{"formula": "HfZrTi2O8", "sg": "P2", "xc": "GGA-PBEsol", "average volume per atom [Å³/atom]": 12.7}